Crystal  Symmetry  System  Theory  Remark  Result
MgGeAs2O8  C2/m  -  PBEsol  -  formation energy -1.62 eV atom⁻¹
Al4InP3As2  R3m  -  r²SCAN  -  formation energy -0.62 eV atom⁻¹
Al3Ni2Pt2Co4Si  Fmm2  -  PET-OMat-S (machine-learned potential)  -  shear sound speed (polycrystalline) 1.741 km/s; Debye temperature from elastic constants 243.6 K
Pb3ZnS4  C2/m  -  PBEsol  -  calculated density 7.259 g/cm³; avg. NN distance rNN 2.622 Å; unit cell dimension a 13.32 Å; unit-cell edge length b 4.076 Å; c 7.005 Å; β angle of the conventional unit cell 101.4 °
HgKRbTe  I-4m2  -  BEEF-vdW  -  mean atomic volume 41.2 A^3/atom
InAgCa  I4/mmm  -  PBEsol  -  density of states N(E) averaged over approximately EF ± 0.2 eV 0.404 states/eV per atom; shear modulus (VRH average) 21.58 GPa; isotropic Young's modulus in the Voigt–Reuss–Hill (VRH) scheme 56.04 GPa; elastic stiffness constant C11 76.32 GPa; elastic stiffness constant C12 25.20 GPa; elastic stiffness constant C13 32.47 GPa
Cs2O8IBr  I-4m2  biaxial ε∥ = +1%, (001) plane  PBEsol  without LO-TO splitting  highest optical phonon frequency at Γ 867 1/cm
Nb2LuYO8  Cm  -  PBEsol  -  mean atomic volume 14.9 A^3/atom
GaAl3Fe2  C2  -  PBEsol  -  shear sound speed (polycrystalline) 3.944 km/s; Debye temperature from elastic constants 561.6 K
MoWNbTa  I4/mmm  biaxial ε∥ = -1%, (001) plane  PBEsol  without LO-TO splitting  highest optical phonon frequency at Γ 254 1/cm
platinum(II) sulfide  P42/m  ε_biax = +1.5% in the (001) plane, all other strains zero  r²SCAN  without LO-TO splitting  highest optical phonon frequency at Γ 428 1/cm
YLaCN2O2  P3m1  at 20 GPa  HSE06  -  theoretical smallest valence-to-conduction band gap at the same k-point 5.390 eV
V2Si  I4/mcm  -  PBEsol  -  elastic stiffness constant C33 345.4 GPa; elastic stiffness constant C44 126.9 GPa; Voigt-Reuss-Hill Poisson ratio ν_VRH 0.275; aggregate compressional wave velocity VP 7.862 km/s; shear sound speed (polycrystalline) 4.381 km/s; Debye temperature from elastic constants 618.9 K
half-Heusler SnPtZr  -  -1.5% uniaxial strain parallel to [001]  PET-OMAD-S (machine-learned potential)  -  strain energy Es 2.082 meV/atom; stress along the uniaxial loading direction (positive for tension) -2.146 GPa
Mg2CdZnO4  Amm2  -  HSE06  -  theoretical smallest valence-to-conduction band gap at the same k-point 2.851 eV
MnLaAsO6  P312  keeping the LaMnSbO6 lattice  MS0  -  net magnetic moment μ 0.33 μB per atom